First-principles data

Compound & Case & Theory & Remark & TS energy relative to separated reactants [eV] & E_a from the adsorbed state [eV] \\
\hline
amorphous SiO2 with 4.1 OH per nm² & reaction [C4H10O3P]* + Ru(tmm)(CO)3 → [C4H10O3P]Ru(tmm)(CO)2* + CO (Ru(tmm)(CO)3 = tricarbonyl(trimethylenemethane)ruthenium) at a full inhibitor layer of butylphosphonic acid (bound by BuPO3H2 + OH* → PC4H10O3* + H2O; 3.4 per nm²), less one molecule per cell,, 1.45 nm² cell & ωB97M-V//r2SCAN+rVV10 & not checked against measurements; an unconfirmed saddle; one patch of a glass that a learned potential made; the slab has a lower form & 0.83 & 1.64 \\